* a-InZnO (In:Zn = 1:2), Zn atom (neighbours O at 1.90, 2.02 and 2.05 Å; H at 1.60 Å; nearest metal Zn at 2.92 Å; 1.6 Å from the defect) at interstitial H (charge -1; as H on metal; nearest metals Zn at 1.6 Å, In at 2.2 Å, Zn at 2.4 Å, In at 3.1 Å and Zn at 3.1 Å): LAK on r2SCAN geometries (remark: such values missed their lab check; a learned potential made the glass; usually not the lowest form at this charge) quadrupole coupling C_Q of ⁶⁷Zn -24.0 MHz, field-gradient asymmetry η 0.72
* a-GaZnO (Ga:Zn = 1:2), Zn atom (bonded to 4 O; to 5 O without the defect; 2.16 Å from the defect) at an O vacancy (charge 0; the missing O was bonded to 1 Ga and 3 Zn; nearest metals Zn at 1.5 Å, Ga at 1.7 Å, Zn at 2.2 Å, Zn at 2.2 Å and Zn at 3.3 Å): HSE06 on r2SCAN geometries (remark: such values missed their lab check; a learned potential made the glass) quadrupole coupling C_Q of ⁶⁷Zn 24.4 MHz
* a-InZnO (In:Zn = 1:5), Zn atom (bonded to 5 O; to 4 O without the defect; 2.57 Å from the defect) at interstitial H (charge +1; as a hydroxyl; nearest metals Zn at 2.2 Å, Zn at 2.4 Å, Zn at 2.6 Å, Zn at 2.7 Å and In at 2.8 Å): LAK on r2SCAN geometries (remark: such values missed their lab check; a learned potential made the glass) quadrupole coupling C_Q of ⁶⁷Zn -16.4 MHz
* amorphous In-Ga-Zn oxide (In:Ga:Zn = 5:1:6), Zn atom (bonded to 4 O; 2.46 Å from the defect) at interstitial H (charge -1; as a hydroxyl; nearest metals Zn at 2.5 Å, Zn at 2.6 Å, Ga at 2.7 Å, In at 2.7 Å and In at 2.8 Å): r2SCAN meta-GGA (remark: such values missed their lab check; a learned potential made the glass; it may ionize in a larger cell; metals trap two of the electrons, and in HSE06 such forms are almost never as stable as charge +1; includes a lasting rearrangement of the glass) quadrupole coupling C_Q of ⁶⁷Zn 29.9 MHz, field-gradient asymmetry η 0.67
* a-GaZnO (Ga:Zn = 1:5), Zn atom (bonded to 4 O; 3.68 Å from the defect) at interstitial H (charge -1; as H on metal; nearest metals Zn at 1.6 Å, Zn at 1.7 Å, Zn at 2.5 Å, Zn at 3.0 Å and Ga at 3.0 Å): r2SCAN meta-GGA (remark: such values missed their lab check; a learned potential made the glass; usually not the lowest form at this charge; includes a lasting rearrangement of the glass) quadrupole coupling C_Q of ⁶⁷Zn -34.2 MHz, field-gradient asymmetry η 0.40
* amorphous In-Zn oxide (In:Zn = 1:3), Zn atom (bonded to 4 O; 2.83 Å from the defect) at an O vacancy (charge 0; the missing O was bonded to 2 In and 1 Zn; nearest metals In at 2.0 Å, In at 2.1 Å, Zn at 2.6 Å, Zn at 2.8 Å and Zn at 3.4 Å): r2SCAN meta-GGA (remark: such values missed their lab check; a learned potential made the glass; it may ionize in a larger cell) quadrupole coupling C_Q of ⁶⁷Zn 44.5 MHz, field-gradient asymmetry η 0.33
* non-crystalline In–Ga–Zn oxide with [In]:[Ga]:[Zn] = 1:1:4, Zn atom (bonded to 4 O; 3.05 Å from the defect) at an O vacancy (charge +2; the missing O was bonded to 1 Ga and 2 Zn; nearest metals Zn at 2.1 Å, Zn at 2.3 Å, Ga at 2.9 Å, Zn at 3.1 Å and Zn at 3.2 Å): LAK on r2SCAN geometries (remark: such values missed their lab check; a learned potential made the glass) quadrupole coupling C_Q of ⁶⁷Zn 32.9 MHz
* non-crystalline In–Ga–Zn oxide with [In]:[Ga]:[Zn] = 5:1:3, Zn atom (bonded to 4 O at 1.93 to 2.02 Å), quenched sample no. 5, free of defects: r2SCAN meta-GGA (remark: such values missed their lab check; a learned potential made the glass; the sign means little, as η is near 1) quadrupole coupling C_Q of ⁶⁷Zn -22.3 MHz, field-gradient asymmetry η 0.96
* a-GaZnO (Ga:Zn = 2:1), Zn atom (bonded to 4 O; 3.78 Å from the defect) at interstitial H (charge -1; as H on metal; nearest metals Ga at 1.6 Å, Ga at 3.3 Å, Ga at 3.4 Å, Ga at 3.5 Å and Ga at 3.5 Å): r2SCAN meta-GGA (remark: such values missed their lab check; a learned potential made the glass; usually not the lowest form at this charge) quadrupole coupling C_Q of ⁶⁷Zn 31.1 MHz, field-gradient asymmetry η 0.43
* non-crystalline In–Ga–Zn oxide with [In]:[Ga]:[Zn] = 3:2:1, Zn atom (bonded to 4 O; 3.64 Å from the defect) at interstitial H (charge +1; as a hydroxyl; nearest metals In at 2.6 Å, In at 2.7 Å, In at 2.7 Å, Ga at 2.8 Å and In at 3.0 Å): HSE06 on r2SCAN geometries (remark: such values missed their lab check; a learned potential made the glass) quadrupole coupling C_Q of ⁶⁷Zn 23.3 MHz
* amorphous In-Zn oxide (In:Zn = 2:1), Zn atom (bonded to 4 O at 1.94 to 2.07 Å), defect-free, quenched sample 3: HSE06 on r2SCAN geometries (remark: such values missed their lab check; a learned potential made the glass) quadrupole coupling C_Q of ⁶⁷Zn 9.7 MHz
* non-crystalline In–Ga–Zn oxide with [In]:[Ga]:[Zn] = 2:1:2, Zn atom (neighbours O at 1.84, 1.89 and 1.98 Å; nearest metal In at 3.09 Å; 2.76 Å from the defect) at an O vacancy (charge +2; the missing O was bonded to 2 In and 1 Zn; nearest metals In at 2.3 Å, Zn at 2.6 Å, Zn at 2.8 Å, In at 2.9 Å and Zn at 3.2 Å): LAK on r2SCAN geometries (remark: such values missed their lab check; a learned potential made the glass) quadrupole coupling C_Q of ⁶⁷Zn 48.8 MHz, field-gradient asymmetry η 0.63
* non-crystalline In–Ga–Zn oxide with [In]:[Ga]:[Zn] = 2:1:3, Zn atom (bonded to 4 O; 3.87 Å from the defect) at an O vacancy (charge 0; the missing O was bonded to 2 In and 2 Zn; nearest metals Zn at 1.4 Å, In at 1.8 Å, Zn at 1.9 Å, In at 2.5 Å and In at 3.5 Å): r2SCAN meta-GGA (remark: such values missed their lab check; a learned potential made the glass) quadrupole coupling C_Q of ⁶⁷Zn 24.4 MHz, field-gradient asymmetry η 0.28
* non-crystalline In–Ga–Zn oxide with [In]:[Ga]:[Zn] = 1:3:6, Zn atom (bonded to 4 O at 1.93 to 2.00 Å), quenched sample no. 8, free of defects: r2SCAN meta-GGA (remark: such values missed their lab check; a learned potential made the glass) quadrupole coupling C_Q of ⁶⁷Zn 12.6 MHz, field-gradient asymmetry η 0.63
* non-crystalline In–Ga–Zn oxide with [In]:[Ga]:[Zn] = 1:4:1, Zn atom (bonded to 4 O; 3.30 Å from the defect) at an O vacancy (charge +2; the missing O was bonded to 2 Ga and 2 Zn; nearest metals Ga at 2.0 Å, Zn at 2.4 Å, Ga at 2.8 Å, Zn at 2.9 Å and Zn at 3.3 Å): HSE06 on r2SCAN geometries (remark: such values missed their lab check; a learned potential made the glass) quadrupole coupling C_Q of ⁶⁷Zn 17.1 MHz
* non-crystalline In–Ga–Zn oxide with [In]:[Ga]:[Zn] = 10:1:1, Zn atom (bonded to 4 O; to 5 O without the defect; 3.49 Å from the defect) at interstitial H (charge -1; as a hydroxyl; nearest metals In at 2.6 Å, In at 2.6 Å, In at 2.7 Å, In at 2.8 Å and In at 3.1 Å): r2SCAN meta-GGA (remark: such values missed their lab check; a learned potential made the glass; it may ionize in a larger cell; metals trap two of the electrons, and in HSE06 such forms are almost never as stable as charge +1) quadrupole coupling C_Q of ⁶⁷Zn -23.6 MHz, field-gradient asymmetry η 0.43
* a-GaZnO (Ga:Zn = 1:1), Zn atom (bonded to 3 O and 1 H; to 4 O without the defect; 1.83 Å from the defect) at an O vacancy holding one H (charge +1; as H on metal; the missing O was bonded to 1 Ga and 3 Zn; nearest metals Zn at 1.9 Å, Zn at 1.9 Å, Ga at 2.0 Å, Zn at 2.4 Å and Zn at 3.7 Å): LAK on r2SCAN geometries (remark: such values missed their lab check; a learned potential made the glass) quadrupole coupling C_Q of ⁶⁷Zn 25.1 MHz
* non-crystalline In–Ga–Zn oxide with [In]:[Ga]:[Zn] = 1:2:1, Zn atom (with a share of the trapped electrons; neighbours O at 1.94, 1.97 and 2.00 Å; nearest metal Ga at 2.51 Å; 1.54 Å from the defect) at an O vacancy (charge 0; the missing O was bonded to 2 In and 1 Ga; nearest metals Zn at 1.5 Å, Ga at 1.8 Å, In at 2.2 Å, In at 2.4 Å and In at 3.7 Å): HSE06 on r2SCAN geometries (remark: such values missed their lab check; a learned potential made the glass) quadrupole coupling C_Q of ⁶⁷Zn 12.5 MHz, field-gradient asymmetry η 0.76
* non-crystalline In–Ga–Zn oxide with [In]:[Ga]:[Zn] = 2:3:1, Zn atom (bonded to 4 O; 2.84 Å from the defect) at interstitial H (charge -1; as a hydroxyl; nearest metals Ga at 2.4 Å, Ga at 2.8 Å, Zn at 2.8 Å, In at 2.9 Å and In at 3.1 Å): r2SCAN meta-GGA (remark: such values missed their lab check; a learned potential made the glass; it may ionize in a larger cell; metals trap two of the electrons, and in HSE06 such forms are almost never as stable as charge +1; includes a lasting rearrangement of the glass) quadrupole coupling C_Q of ⁶⁷Zn 17.7 MHz, field-gradient asymmetry η 0.45
* non-crystalline In–Ga–Zn oxide with [In]:[Ga]:[Zn] = 3:1:1, Zn atom (bonded to 4 O at 1.89 to 2.10 Å), quenched sample no. 5, free of defects: r2SCAN meta-GGA (remark: such values missed their lab check; a learned potential made the glass; the sign means little, as η is near 1) quadrupole coupling C_Q of ⁶⁷Zn 30.9 MHz, field-gradient asymmetry η 0.90
* a-InZnO (In:Zn = 1:1), Zn atom (bonded to 3 O; to 4 O without the defect; 1.99 Å from the defect) at an O vacancy (charge 0; the missing O was bonded to 1 In and 3 Zn; nearest metals In at 1.9 Å, Zn at 2.0 Å, Zn at 2.3 Å, Zn at 2.4 Å and In at 2.9 Å): r2SCAN meta-GGA (remark: such values missed their lab check; a learned potential made the glass; it may ionize in a larger cell) quadrupole coupling C_Q of ⁶⁷Zn 13.2 MHz, field-gradient asymmetry η 0.61
* amorphous InGaZnO4 (cooled at 270 K/ps), Zn atom (bonded to 4 O; 3.88 Å from the defect) at an O vacancy with one H 3.0 Å away (charge -1; as H on metal; the missing O was bonded to 1 In, 1 Ga and 1 Zn; the metals nearest to the vacant site are Zn at 1.6 Å, In at 2.0 Å, Ga at 2.5 Å, Zn at 3.1 Å and Zn at 3.5 Å): HSE06 on r2SCAN geometries (remark: such values missed their lab check; a learned potential made the glass; it may ionize in a larger cell; metals trap two of the electrons, and in HSE06 such forms are almost never as stable as charge +1; includes a lasting rearrangement of the glass; the sign means little, as η is near 1) quadrupole coupling C_Q of ⁶⁷Zn 30.1 MHz
* non-crystalline In–Ga–Zn oxide with [In]:[Ga]:[Zn] = 1:1:2, Zn atom (neighbours O at 1.83, 1.93 and 2.02 Å; nearest metal In at 3.19 Å; 2.32 Å from the defect) at an O vacancy (charge +2; the missing O was bonded to 2 In and 2 Zn; nearest metals Zn at 2.3 Å, In at 2.3 Å, In at 2.3 Å, Zn at 2.8 Å and Zn at 3.2 Å): r2SCAN meta-GGA (remark: such values missed their lab check; a learned potential made the glass) quadrupole coupling C_Q of ⁶⁷Zn 50.5 MHz, field-gradient asymmetry η 0.71